Simulation summary

Within r2SCAN on HSE06 geometries, the Be-C pair (Be_Al–C_N) in AlN (aluminum nitride) (charge -1, spin 1/2, about C3v symmetry, nucleus: Al with 4 N at 1.89 to 1.93 Å, 2.94 Å from the atom with the most spin) is found to have an e²qQ/h of ²⁷Al of 3.96 MHz and a Voronoi atomic spin population ρ of 0.004 electrons.
Within DD-PBE0 on HSE06 geometries, Hf on Al's site next to La on Al's site in α-Al2O3 in R-3c (charge 0, spin 1/2, about C3 symmetry, nucleus: Al with 6 O at 1.82 to 1.99 Å, 2.89 Å from the atom with the most spin, mean of 3 alike) is found to have an e²qQ/h of ²⁷Al of 4.26 MHz and a Voronoi atomic spin population ρ of 0.002 electrons.